Simulation summary

Compound; Space group; System; Functional; Remark; Result
AlB₅N₆ (100) surface; C2; 11.9 Å film; hybrid DFT (HSE06); -; calculated min. direct gap 3.471 eV
Au₆In₂Sn; C2/m; -; DFT-LDA; -; density of electronic states g(E) within roughly 0.2 eV on either side of the Fermi level 0.311 states/eV per atom
Mg3HgZn2Te6; P3m1; neutral Zn vacancy (site 2 of 2), 36-atom cell; DFT (PBEsol); doubtful: the moment doesn't fit the electron count, so bands are partly filled on this k-mesh; "net spin magnetisation per cell 1.224 Bohr magnetons; largest local magnetic moment (spin contribution) 0.155 Bohr magnetons"
TaAu; P4/mmm; (101) surface, 11.8 Å film; hybrid DFT (HSE06); -; calculated band gap 0.0 eV
ScNbC₂ (112̄0) surface; P6₃/mmc; 6.4 Å film; r2SCAN+rVV10; -; electron work function 3.6 eV
Hf2TaNbC4; R-3m; neutral Hf vacancy, 32-atom cell, from the pure elements; DFT (r2SCAN); -; formation energy E_f 6.5 eV
gold(I,III) chloride; Cmce; -; HSE06+D3(BJ); -; density of electronic states g(E) within roughly 0.4 eV on either side of the Fermi level 0.371 states/eV per atom
V₄W₃ (001) surface; I4/mmm; 10.6 Å film; r2SCAN+SOC; -; electron work function 4.2 eV
CoNi₂Cu₂ (101̄0) surface; P3̄m1; 8.6 Å film; DFT (r2SCAN); -; net magnetic moment μ 0.7 μB per atom
Sn₃Ge₃Si₈; R3m; neutral vacant germanium site (site 1 of 3), 42-atom cell; DFT (r2SCAN); -; "mean outward displacement of first-shell atoms from the defect site -0.168 Å; displacement d_max of the most displaced host atom 0.363 Å"
V₄Mo₅; C2/m; -; vdW-DF2; -; density of electronic states g(E) within roughly 0.2 eV on either side of the Fermi level 0.640 states/eV per atom
YAuSi; P6₃mc; lanthanum replacing yttrium, 1 in 8; WC; -; density of electronic states g(E) within roughly 0.4 eV on either side of the Fermi level 0.444 states/eV per atom